{"compound": "PtReHf2", "space_group": "#65", "method": "SCAN", "electronic DOS in a window of about ±0.4 eV centered on the Fermi energy [states/eV per atom]": 0.458}
{"compound": "MnFrBr3", "space_group": "#194", "method": "DFT (PBEsol)", "remark": "not the ground state", "elastic tensor component C44 [GPa]": 3.70, "largest local magnetic moment (spin contribution) [μB]": 4.460, "ν_VRH": 0.298, "longitudinal wave speed c_L in a polycrystal [km s⁻¹]": 2.123, "speed of sound (shear waves, polycrystal) [km s⁻¹]": 1.139, "elastic Debye temperature θ_D [K]": 118.9}
{"compound": "Al2GaLa2Ge", "space_group": "#187", "method": "DFT (r2SCAN)", "electronic DOS in a window of about ±0.2 eV centered on the Fermi energy [states/eV per atom]": 0.405}
{"compound": "Cu2BeBr4 (100)", "space_group": "#121", "system": "11.2 Å film", "method": "DFT (r2SCAN)", "VBM depth below vacuum [eV]": 5.81}
{"compound": "YPt2Al", "space_group": "R-3m", "method": "SevenNet-l3i5 (machine-learned potential)", "minimum optical phonon frequency ω_min at the Γ point (imaginary modes negative) [cm^-1]": 84.59}
{"compound": "W2Ta", "space_group": "#139", "method": "DFT (r2SCAN)", "a-axis length [Å]": 3.198, "lattice parameter c [Å]": 9.658}
{"compound": "Pt5S8Se2", "space_group": "#164", "system": "Br at the Se position (Br_Se), 1 in 6", "method": "DFT (r2SCAN)", "remark": "doubtful: it includes the strain energy of another functional's geometry", "energy of substitution [eV]": 0.57}
{"compound": "MnCaOS", "space_group": "#36", "method": "DFT (r2SCAN)", "remark": "not the ground state", "ΔH_f [eV atom⁻¹]": -2.19}
{"compound": "CoPt3Ni2", "space_group": "C2/m", "method": "EAM (force field)", "minimum optical phonon frequency ω_min at the Γ point (imaginary modes negative) [cm^-1]": 48.23}
{"compound": "Mn2B (dimanganese boride)", "space_group": "#140", "system": "(100) facet, 5.0 Å film", "method": "DFT (LDA)", "remark": "doubtful", "magnetization M [Bohr magnetons per atom]": 0.84}
{"compound": "Sn2Te3", "space_group": "#166", "system": "two-dimensional (2D) nanosheet, 3 layers", "method": "DFT (LDA)", "computed energy band gap [eV]": 0.00}
{"compound": "NaLiO2", "space_group": "Cmmm", "method": "DFT (LDA)", "remark": "doubtful: it includes the strain energy of another functional's geometry", "enthalpy of mixing ΔH_mix from the P42/mnm end members LiO and NaO [meV atom⁻¹]": 15.69}
{"compound": "HgCd5Se3Te3", "space_group": "#156", "system": "neutral vacancy on the Te sublattice (V_Te) (site 2 of 3), 36-atom cell, from the pure elements", "method": "hybrid DFT (HSE06)", "remark": "doubtful: two programs disagree under PBEsol", "ΔE_f [eV]": 2.22}
{"compound": "BaPdCuSi", "space_group": "R3m", "method": "PET-MAD-S 1.6 (machine-learned potential)", "elastic tensor component C44 [GPa]": 13.24, "ν_VRH": 0.329}
{"compound": "K2NbSnO6", "space_group": "Fm-3m", "method": "WC", "electronic DOS in a window of about ±0.4 eV centered on the Fermi energy [states/eV per atom]": 0.495}
{"compound": "Ag10AuPt", "space_group": "#8", "method": "DFT (PBEsol)", "ΔH_f [eV atom⁻¹]": -0.01}